Task: estimate the hybrid DFT (HSE06) result for Zn replacing Al complexed with Zr replacing Al (Zn_{Al}–Zr_{Al}) in corundum (aluminum(III) oxide) (charge +1, spin 1/2, about C1 symmetry, nucleus: Al with 6 O at 1.82 to 2.00 Å, 1.86 Å from the atom with the most spin) (remark: the isotropic part lacks core polarization).
Answer: smallest-magnitude principal component of A(²⁷Al) -24.4 MHz, principal ²⁷Al hyperfine coupling of second-largest magnitude -27.5 MHz and principal ²⁷Al hyperfine coupling of largest magnitude -28.1 MHz

Q: What does hybrid DFT (HSE06) give for Re on Al's site in wurtzite AlN (P63mc) (charge -1, spin 5/2, about C3v symmetry, nucleus: Al with 4 N at 1.88 to 1.90 Å, 5.3 Å from the atom with the most spin, mean of 6 alike) (remark: the isotropic part lacks core polarization)?
A: The smallest-magnitude principal component of A(²⁷Al) is 1.21 MHz, the principal ²⁷Al hyperfine coupling of second-largest magnitude is 1.25 MHz and the principal ²⁷Al hyperfine coupling of largest magnitude is 1.79 MHz.